HSE run on Nb on Mo's site beside N on S's site in free-standing monolayer 2H-MoS2 (remark: such sites, shapes and spins missed their lab check) finished: distance from the Nb atom to its nearest neighbour, N (charge 0) = 1.99 Å, Bader charge of the Nb atom (charge 0) = 1.84 e, distance from the N atom to its nearest neighbour, Mo (charge 0) = 1.97 Å, Bader charge of the N atom (charge 0) = -1.18 e, net spin moment (charge -1) = 1 μB, distance from the Nb atom to its nearest neighbour, N (charge -1) = 2.02 Å